Calculated properties

rhombohedral strontium arsenate in R3̄m by DFT-HSE06 => calculated smallest direct band-gap energy Eg,dir 6.27 eV
tetragonal AgCu₂NbSe₄ in P4̄2m by DFT-HSE06 => calculated smallest direct band-gap energy Eg,dir 2.71 eV, calculated band gap including spin-orbit coupling 2.12 eV, theoretical density 5.18 g cm⁻³, formation energy ΔEcp relative to the most competing phases -6 meV/atom
SrZnAs2O7 in P21/c by DFT-r2SCAN => calculated smallest direct band-gap energy Eg,dir 3.79 eV
AgAlSeS in I212121 by DFT-HSE06 => calculated smallest direct band-gap energy Eg,dir 2.78 eV
8H-SiC in P63mc by DFT-HSE06 => calculated smallest direct band-gap energy Eg,dir 3.85 eV; vs expt.: SiC (3C, F-43m): smallest direct gap 5.8 eV (X5v-X1c critical point transition, assigned with band calculation, reflectivity)
monoclinic Cu₂HgSnTeS₃ in Cm by DFT-HSE06 => calculated smallest direct band-gap energy Eg,dir 0.63 eV, theoretical density 5.89 g cm⁻³
trigonal BaSr₂MgSi₂O₈ in P3̄m1 by DFT-HSE06 => calculated smallest direct band-gap energy Eg,dir 6.83 eV, calculated band gap including spin-orbit coupling 6.66 eV, theoretical density 4.71 g cm⁻³, formation energy ΔEcp relative to the most competing phases -4 meV/atom
Sc2WO6 in P321 by DFT-HSE06 => calculated smallest direct band-gap energy Eg,dir 4.67 eV
triclinic Li₂CuW₂O₈ in P1̄ by r2SCAN+U => calculated smallest direct band-gap energy Eg,dir 1.56 eV
RbPO3 in Pnma by DFT-HSE06 => calculated smallest direct band-gap energy Eg,dir 6.84 eV
ZnInGaSe4 in I-4 by r2SCANh => calculated smallest direct band-gap energy Eg,dir 2.28 eV, calculated band gap including spin-orbit coupling 2.14 eV, theoretical density 5.24 g cm⁻³, formation energy ΔEcp relative to the most competing phases 4 meV/atom
rhombohedral CdZn₄Se₄S in R3m by DFT-HSE06 => calculated smallest direct band-gap energy Eg,dir 2.22 eV, theoretical density 5.07 g cm⁻³, formation energy ΔEcp relative to the most competing phases 15 meV/atom
LaMoO4 in C2/c by DFT-HSE06 => calculated smallest direct band-gap energy Eg,dir 1.43 eV
monoclinic tin disulfide in P2₁/c by HSE06+D3 => calculated smallest direct band-gap energy Eg,dir 2.87 eV, theoretical density 3.80 g cm⁻³, formation energy ΔEcp relative to the most competing phases 149 meV/atom; vs expt.: SnS2 (CdI2 type (C6), P-3m1): smallest direct gap 2.88 eV (direct transition, optical absorption); SnS2 (P-3m1): density 4.5 g/cm³ (288 to 298 K)
tetragonal Al₂SiSe in I4̄2d by DFT-HSE06 => calculated smallest direct band-gap energy Eg,dir 1.97 eV, calculated band gap including spin-orbit coupling 1.77 eV
wurtzite gallium nitride in P6₃mc by DFT-HSE06 => calculated smallest direct band-gap energy Eg,dir 3.20 eV; vs expt.: band gap 3.44 eV (2H, direct)
Tm₃Al₅O₁₂ garnet by HSE06+D3 (remark: 4f levels left out) => calculated smallest direct band-gap energy Eg,dir 6.59 eV, calculated band gap including spin-orbit coupling 6.55 eV
rhombohedral LaCu₃S₃ in R3̄ by DFT-HSE06 => calculated smallest direct band-gap energy Eg,dir 2.36 eV
triclinic Co₃Cr₄(PO₄)₆ in P1̄ by DFT-HSE06 => calculated smallest direct band-gap energy Eg,dir 3.98 eV
ErBO3 in C2/c by DFT-HSE06 (remark: 4f levels left out) => calculated smallest direct band-gap energy Eg,dir 7.51 eV
cubic calcium hexafluoroplumbate in Fm3̄m by DFT-HSE06 => calculated smallest direct band-gap energy Eg,dir 5.96 eV, calculated band gap including spin-orbit coupling 5.98 eV
monoclinic In₄Sb₂S₉ in P2₁/m by DFT-HSE06 => calculated smallest direct band-gap energy Eg,dir 1.63 eV, calculated band gap including spin-orbit coupling 1.50 eV
spinel ZnGa2O4 in Fd-3m by DFT-HSE06 => calculated smallest direct band-gap energy Eg,dir 4.61 eV, calculated band gap including spin-orbit coupling 4.40 eV
cubic bismuth stannate by DFT-r2SCAN => calculated smallest direct band-gap energy Eg,dir 3.47 eV